DD-PBE0 on HSE06 geometries gives a pair made of an O vacancy defect and Ca on the Zr site (VO–CaZr) in monoclinic ZrO<sub>2</sub> (charge -1, spin 1/2, on the O site with 3 Zr at a mean 2.09 Å, about C1 symmetry, nucleus: Zr with 7 O at 2.06 to 2.27 Å, 3.4 Å from the atom with the most spin) (remark: hardly checked against measurements for such a metal; much of the isotropic part may be the PAW potential's error; the isotropic part is numerically unsure by about 3 MHz; the orbital term is left out, and may be large; the isotropic part lacks core polarization) an isotropic ⁹¹Zr HFCC of -9.42 MHz.
RPBE on r²SCAN geometries gives Cu on the Si site (CuSi) in NiSi<sub>2</sub> (Fm-3m) (chemical-potential range limited by precipitation of the pure elements or by vacancies forming spontaneously, without other compounds as competing phases) (remark: not checked against measurements) a heat of solution of bulk copper at the Ni-rich limit of -0.76 eV and a heat of solution of bulk copper at the Si-rich limit of -0.29 eV.
r²SCAN molecular dynamics predicts that the N PKA in BN (hexagonal BN structure, atom with 3 B neighbours, 192 atoms at 0 K, lattice from r2SCAN+rVV10, recoil direction [1 -0.27 -0.73 -0.74] (64° from a bond), passing 0.7 Å from the B atom 4.0 Å along the path, one run with a 29.7 eV recoil) has a recoil atom displacement after 2.78 fs of 0.55 Å, a recoil atom displacement after 3.91 fs of 0.77 Å, a recoil atom displacement after 5.08 fs of 0.98 Å, a recoil atom displacement after 8.18 fs of 1.49 Å, a recoil atom displacement after 11.67 fs of 2.00 Å and a recoil atom displacement after 17.34 fs of 2.71 Å.
HISS gives Pt on Ti's site in rutile TiO2 (P42/mnm) (net spin 1 μB at charge -1 and 0 μB at charge -2) (remark: the spin is unsure; a lower electronic state was found; depends on the cell's size; such barriers missed their lab check, and real ones can be far lower) a classical electron-capture energy barrier from the crossing of the configuration-coordinate curves, initial charge -1 of 0.03 eV and a Marcus-theory energy barrier to electron capture, initial charge -1 of 0.04 eV.